When monoclinic MnSe4W (C2/m, #12) is calculated with SOGGA, the density of states within about 0.2 eV of the Fermi level is 0.634 states/eV per atom, the spin polarisation near the Fermi level is 0.46 % and the largest spin moment on one atom is 2.589 μB.
When monoclinic Nb4W (C2/m, #12) is calculated with PBEsol, the density of states within about 0.2 eV of the Fermi level is 1.167 states/eV per atom.
When monoclinic ordered In0.5Al0.5As0.5Sb0.5 (P2_1/m, #11) is calculated with r²SCAN, the density of states within about 0.2 eV of the Fermi level is 0.349 states/eV per atom.
We ran TM on VSe (P63/mmc) (+0.8% uniaxial strain along [1-100]) (remark: not the ground state) and found that its density of states within about 0.2 eV of the Fermi level is 0.463 states/eV per atom, its mean Fermi velocity is 2.955 10⁵ m/s, its spin polarisation near the Fermi level is 17.90 % and its largest spin moment on one atom is 2.426 μB.
When tetragonal AlTi2W (P4/mmm, #123) is calculated with r²SCAN, the density of states within about 0.2 eV of the Fermi level is 0.546 states/eV per atom, the mean Fermi velocity is 4.188 10⁵ m/s, the shear modulus (Hill average) is 78.95 GPa, the Young's modulus (Hill average) is 202.1 GPa, the elastic constant C11 is 247.7 GPa and the elastic constant C12 is 122.4 GPa.
We ran PBEsol on hexagonal Hg2U (P6/mmm, #191) ((0001)-plane biaxial strain: +3.6%, cell clamped out of plane) and found that its density of states within about 0.2 eV of the Fermi level is 1.446 states/eV per atom, its mean Fermi velocity is 2.002 10⁵ m/s, its spin polarisation near the Fermi level is 63.01 %, its largest spin moment on one atom is 2.683 μB, its energy relative to the unstrained cell is 36.67 meV/atom and its mean in-plane stress, positive in tension is 6.728 GPa.
When tetragonal uranium disilicide (I4_1/amd, #141) is calculated with PBEsol, the density of states within about 0.2 eV of the Fermi level is 1.690 states/eV per atom.
When Ti2SnSe6 (P-31m) (at 2 GPa) is calculated with LDA, the density of states within about 0.2 eV of the Fermi level is 0.376 states/eV per atom.
We ran r²SCAN on Hf5Mn4Cu (P4/mmm) and found that its density of states within about 0.2 eV of the Fermi level is 0.904 states/eV per atom, its spin polarisation near the Fermi level is -31.08 % and its largest spin moment on one atom is 3.381 μB.
We ran r²SCAN on Pd7AlGe2 (I4/mmm) and found that its density of states within about 0.2 eV of the Fermi level is 0.285 states/eV per atom.
When monoclinic Ag4Cu3Ir (C2/m, #12) is calculated with SG4, the density of states within about 0.2 eV of the Fermi level is 0.420 states/eV per atom.
We ran LDA on trigonal AgAl6CoCu2 (P3m1, #156) and found that its density of states within about 0.2 eV of the Fermi level is 0.202 states/eV per atom.
When tetragonal SnTe3 (P4/nmm, #129) (initially P4/nmm) is calculated with HSE06, the density of states within about 0.2 eV of the Fermi level is 0.379 states/eV per atom.
When Ba3LaAg4 (P4/mmm) is calculated with HSE06, the density of states within about 0.2 eV of the Fermi level is 0.713 states/eV per atom.
When hexagonal MoP2Ti (P6_3/mmc, #194) is calculated with PBEsol, the density of states within about 0.2 eV of the Fermi level is 0.477 states/eV per atom, the shear modulus (Hill average) is 117.5 GPa, the Young's modulus (Hill average) is 291.8 GPa, the elastic constant C11 is 268.4 GPa, the elastic constant C12 is 105.9 GPa and the elastic constant C13 is 152.5 GPa.
When RhSn2 (I4/mcm) (+2% biaxial strain in the (110) plane, other dimensions held) is calculated with PBEsol, the density of states within about 0.2 eV of the Fermi level is 0.421 states/eV per atom, the energy relative to the unstrained cell is 12.29 meV/atom and the mean in-plane stress, positive in tension is 5.163 GPa.
When trigonal Al5CuIrTa (P3m1, #156) is calculated with r²SCAN, the density of states within about 0.2 eV of the Fermi level is 0.407 states/eV per atom.
When orthorhombic titanium(III) oxychloride (Pmmn, #59) (-2.25% strain applied along the [010] axis) is calculated with r2SCAN+rVV10 (remark: doubtful: the average over energy may be far from the value at the Fermi level itself, and can even change the other way), the density of states within about 0.2 eV of the Fermi level is 0.508 states/eV per atom.
We ran SCAN+rVV10 on tetragonal O2P2Te (I4/mmm, #139) and found that its density of states within about 0.2 eV of the Fermi level is 0.216 states/eV per atom.
We ran WC on RuRhCo6 (Pmm2) (+2% biaxial strain in the (001) plane) and found that its density of states within about 0.2 eV of the Fermi level is 1.158 states/eV per atom, its spin polarisation near the Fermi level is -14.16 % and its largest spin moment on one atom is 1.657 μB.
We ran LDA on tetragonal Fe2NNiPt (P4/mmm, #123) (10 GPa) and found that its density of states within about 0.2 eV of the Fermi level is 0.938 states/eV per atom, its spin polarisation near the Fermi level is -56.12 % and its largest spin moment on one atom is 2.404 μB.
When tetragonal AsPt5Sc (P4/mmm, #123) (constrained to the YPt5As lattice) is calculated with WC, the density of states within about 0.2 eV of the Fermi level is 0.254 states/eV per atom.
When tetragonal Ge2Ni3Pt (P4mm, #99) is calculated with mBEEF, the density of states within about 0.2 eV of the Fermi level is 0.226 states/eV per atom.
We ran HSEsol on RhPt8 (I4/mmm) (+1.5% uniaxial strain along [001], other dimensions held) and found that its density of states within about 0.2 eV of the Fermi level is 1.477 states/eV per atom.